Computed values

SevenNet-l3i5 (machine-learned potential) run on Ti2Mo2N3 (I4/mmm), (100) surface, 8.4 Å film finished: surface energy γ = 1.37 J/m²
PBEsol+D3(BJ) run on monoclinic Sr₂SnS₃ (110) surface (No. 15), 10.8 Å thick film (remark: doubtful: it includes the strain energy of another functional's geometry) finished: surface energy γ = 0.90 J/m²
PBEsol run on WInO4 (Cmmm), (010) surface, 14.1 Å film finished: surface energy γ = 0.68 J/m²
PBEsol run on orthorhombic YScPd (001) surface (No. 62), 12.5 Å thick film finished: surface energy γ = 1.30 J/m²
r²SCAN run on FeZn2 (I41/amd), (001) surface, 16.3 Å film finished: surface energy γ = 1.90 J/m²
HSE12s run on trigonal MgCuAs (112̄0) surface (No. 156), 4.1 Å thick film (remark: doubtful: it includes the strain energy of another functional's geometry) finished: surface energy γ = 0.72 J/m²
LDA run on monoclinic CdSn₅Se₆ (010) surface (No. 12), 18.8 Å thick film (remark: doubtful: it includes the strain energy of another functional's geometry) finished: surface energy γ = 0.48 J/m²
vdW-DF-cx run on cubic ScZrIrAg (110) surface (No. 216), 9.3 Å thick film (remark: doubtful: it includes the strain energy of another functional's geometry) finished: surface energy γ = 1.60 J/m²